DFT results

| formula | space group | system | method | remark | result |
|---|---|---|---|---|---|
| amorphous HfO2 between TiN(001) electrodes | - | O atom (bonded to 3 Hf at 2.12 to 2.42 Å and 1 Ti at 2.14 Å; 2.5 Å from the defect's centre; 2.2 Å into the amorphous HfO2 from the electrode's outer plane) at an O vacancy (4.3 Å into the amorphous HfO2 from the electrode's outer plane) in a stack | r²SCAN ΔSCF | atoms' shifts narrowly missed their lab check; one small model of the interface; the stack has a lower, rebuilt form; the shift's zero is unsure by a few tenths of an eV | core-level O 1s binding-energy shift (relative to the mean line 3 to 5.5 Å from the metal in the amorphous HfO2 without the defect) -0.39 eV |
| hydroxylated MgO(111), with 13.1 bridging OH per nm² | - | O atom (in ClMoO2; bonded to Mo; accepting an H bond from O; one of 2 alike) of the adsorbed product of the step O-H* + MoO2Cl2 → O-MoO2Cl* + HCl, coverage 1.09 per nm² | HSE06 ΔSCF on r²SCAN+rVV10 geometries | not checked against measurements; the product may have lower forms; less sure, as electrons probably drifted into a level that the hole pulls down | core-level O 1s binding-energy shift (relative to O bonded to Mo in gaseous MoO2Cl2) -5.13 eV |
| amorphous In-Ga oxide (In:Ga = 3:1) | - | O atom (neighbours Ga at 1.85 Å (which has 4 O), In at 2.17 Å (5 O), In at 2.23 Å (6 O), In at 2.56 Å (6 O); 2.81 Å from the defect) at interstitial H (charge -1; as H on metal; nearest metals In at 1.9 Å, In at 2.0 Å, Ga at 2.8 Å, Ga at 3.2 Å and In at 3.4 Å) | LAK ΔSCF on r²SCAN geometries | not checked against measurements; a learned potential made the glass; usually not the lowest form at this charge; without the cell's charged background, about 0.2 eV higher per unit of positive charge | core-level O 1s binding-energy shift (relative to its element's mean in the defect-free film) -0.03 eV |
| hydroxylated monoclinic HfO2(-111), with 2.3 terminal OH and 2.3 bridging OH per nm² | - | O atom (in C6H18HfN3O3; bonded to C, O and Hf) of the adsorbed product of the step O-Hf(NMe2)3* + O3 → O-Hf(NMe2)2(NMeCH2-OOOH)* (earlier: Hf(NMe2)4 binds at O-H and loses NMe2 as HNMe2), coverage 0.76 per nm² | PBEsol ΔSCF on r²SCAN+rVV10 geometries | not checked against measurements; the product may have lower forms; less sure, as electrons probably drifted into a level that the hole pulls down | core-level O 1s binding-energy shift (relative to O bonded to O in gaseous O3) -3.42 eV |
| clean Co(0001) | - | O atom (bonded to O, and to 2 Co of the surface) of intact adsorbed O2, coverage 1.19 per nm² | RPBE ΔSCF on r²SCAN+rVV10 geometries | not checked against measurements; at best metastable, as a reacted form is lower | core-level O 1s binding-energy shift (relative to O bonded to 2 H in gaseous H2O, after adding the adsorbate-free surface's work function) -4.27 eV |
| pristine NiAl (110) facet | - | O atom (bonded to Mo, and to Al of the surface) of intact adsorbed MoOCl4, coverage 1.08 per nm² | RPBE ΔSCF on r²SCAN+rVV10 geometries | not checked against measurements; may be in another magnetic state; at best metastable, as a reacted form is lower | core-level O 1s binding-energy shift (relative to O bonded to Mo in gaseous MoOCl4, after adding the adsorbate-free surface's work function) -4.52 eV |
| a-InGaZnO$_{4}$ (cooling rate 3 K/ps) | - | O atom (of a hydroxyl; neighbours Zn at 1.97 Å (which has 4 O), Zn at 2.05 Å (4 O), In at 2.23 Å (6 O); H at 0.988 Å; 0.99 Å from the defect) at interstitial H (charge +1; as a hydroxyl; nearest metals In at 2.3 Å, Zn at 2.4 Å, Zn at 2.4 Å, Ga at 2.7 Å and In at 2.8 Å) | LAK ΔSCF on r²SCAN geometries | a learned potential made the glass; includes a lasting rearrangement of the glass; without the cell's charged background, about 0.2 eV higher per unit of positive charge | core-level O 1s binding-energy shift (relative to its element's mean in the defect-free film) 1.34 eV |
| indium zinc oxide (amorphous, 5 In per 1 Zn) | - | O atom (of those within 4 Å) whose 1s level changes most at an O vacancy (charge 0) | HSE06 ΔSCF on r²SCAN geometries | not checked against measurements; a learned potential made the glass; most sites may ionize in a larger cell; some sites aren't minima in HSE06; some sites include a lasting rearrangement of the glass | core-level O 1s binding-energy shift (relative to its element's mean in the defect-free film, mean over 6 sites) -0.15 eV; core-level O 1s binding-energy shift (relative to its element's mean in the defect-free film, lowest of 6 sites) -0.99 eV; core-level O 1s binding-energy shift (relative to its element's mean in the defect-free film, highest of 6 sites) 0.49 eV; scatter (1σ) of the core-level O 1s binding-energy shift (over 6 sites) 0.51 eV |
| a-InGaZnO (In:Ga:Zn = 1:1:2) | - | O atom (neighbours Ga at 1.80 Å (which has 4 O), Ga at 2.06 Å (6 O), In at 2.11 Å (5 O); 3.51 Å from the defect) at an O vacancy (charge 0; the missing O was bonded to 1 In, 1 Ga and 2 Zn; nearest metals Zn at 1.6 Å, Zn at 1.7 Å, In at 2.1 Å, Ga at 2.9 Å and Ga at 3.7 Å) | r²SCAN ΔSCF | not checked against measurements; a learned potential made the glass; includes a lasting rearrangement of the glass | core-level O 1s binding-energy shift (relative to its element's mean in the defect-free film) -0.14 eV |
| pristine TiN (100) facet | - | O atom (bonded to C, and to Ti of the surface) of intact adsorbed MeCHO, coverage 0.86 per nm² | RPBE ΔSCF on r²SCAN+rVV10 geometries | not checked against measurements | core-level O 1s binding-energy shift (relative to O bonded to C in gaseous MeCHO, after adding the adsorbate-free surface's work function) -5.33 eV |
| amorphous SiO2 with 4.1 Si-CH3 per nm² | - | O atom (in a molecule with no bond to the surface; bonded to C and Si; one of 3 alike) of intact adsorbed Si(nPr)(OMe)3, coverage 0.69 per nm² | PBEsol ΔSCF on r²SCAN+rVV10 geometries | not checked against measurements; one small patch, and a learned potential made the glass | core-level O 1s binding-energy shift (relative to O bonded to C and Si in gaseous Si(nPr)(OMe)3) -0.65 eV |
| SiO2 on Si(001) under 1.5% biaxial tension | - | O atom (bonded to 1 H at 0.96 Å and 1 Si at 1.61 Å with an angle of 121°; 5.3 Å into the amorphous SiO2 from the interface) in a stack | r²SCAN ΔSCF on HSE06 geometries | atoms' shifts narrowly missed their lab check; one small model of the interface | core-level O 1s binding-energy shift (relative to the mean line inside the amorphous SiO2) -0.28 eV |
| amorphous InGa$_{3}$Zn$_{2}$O$_{8}$ capped with amorphous HfO$_{2}$ | - | O atom (bonded to 1 Ga at 1.86 Å, 1 Zn at 1.99 Å and 2 In at 2.32 to 2.37 Å; 3.1 Å from the defect's centre; 3.1 Å into the amorphous InGa3Zn2O8 from the interface) at C on O's site with added H (charge +3; 0.7 Å into the amorphous InGa3Zn2O8 from the interface) in a stack | HSE06 ΔSCF | atoms' shifts narrowly missed their lab check; one small model of the interface; includes a wider rearrangement of the stack; atoms move off their sites; a lower structure may be missing | core-level O 1s binding-energy shift (relative to the mean line inside the amorphous InGa3Zn2O8 without the defect) 0.47 eV |
| Ga$_{2}$O$_{3}$ with an amorphous structure | - | O atom (neighbours Ga at 1.85 Å (which has 4 O), Ga at 1.90 Å (5 O), Ga at 1.99 Å (4 O); H at 2.21 Å; 2.22 Å from the defect) at interstitial H (charge -1; as H on metal; nearest metals Ga at 1.6 Å, Ga at 1.7 Å, Ga at 2.5 Å, Ga at 2.6 Å and Ga at 3.2 Å) | LAK ΔSCF on r²SCAN geometries | not checked against measurements; a learned potential made the glass; usually not the lowest form at this charge; without the cell's charged background, about 0.2 eV higher per unit of positive charge | core-level O 1s binding-energy shift (relative to its element's mean in the defect-free film) -0.30 eV |
| alpha-quartz germanium(IV) oxide | - | $\mathrm{F_{O}}$ center, charge -1, atom: O with 2 Ge at 1.73 to 1.86 Å, 2.7 Å from the defect | HSE06 ΔSCF on r²SCAN geometries | such values missed their lab check | core-level O 1s binding-energy shift (relative to the perfect crystal) -1.67 eV |
| 4H-SiC | P63mc | Cl on C's site next to interstitial O, 4H polytype, charge +1, on the C site with 4 Si at 1.89 Å, atom: O with 2 Si at 1.64 Å, part of the defect | r²SCAN ΔSCF | such values missed their lab check | core-level O 1s binding-energy shift (relative to O on C's site at charge +2) -3.30 eV; initial-state part of the O 1s shift (relative to O on C's site at charge +2) -4.02 eV; final-state (screening) part of the O 1s shift (relative to O on C's site at charge +2) 0.72 eV |